Simulation summary

- corundum (Al2O3), Au(i), spin-polarized, total moment 1 μB at charge state +2 and 0 μB at charge state +1: HSE (remark: the same atoms are lower as another defect; it has rearranged away from the named sites) transition level above valence band (+2/+1) 2.88 eV, transition level below conduction band (+2/+1) 5.24 eV
- wurtzite Ga0.75Sc0.25N doped with 12.5% Gd on the cation sites, stress-free, single Ga30Sc12Gd6N48 special quasirandom structure, collective polarization reversal through the hexagonal-BN-like intermediate: HSE06 on r2SCAN+rVV10 geometries (remark: not checked against measurements) switching barrier 207.9 meV per formula unit
- triclinic Ge4SSe3 (space group No. 2), Cu(Ge), ordered alloy, Wyckoff position 2i with 1 S and 2 Se neighbors at an average distance of 2.53 Å: r2SCAN+rVV10 with HSE06 band edges (remark: a charge may not be stable; this method missed its lab check) lowest stable charge -3 e
- GaF3 in amorphous form, reaction Ga* + F* + Hhfac(g) → Ga(hfac)* + HF(g) at a top Ga atom (originally bonded to 5 F), in-plane supercell area: 1.39 nm2: HSE06-D3(BJ)//r2SCAN+rVV10 (remark: not checked against measurements; one site of one small amorphous model) reaction energy of the ligand's uptake -0.65 eV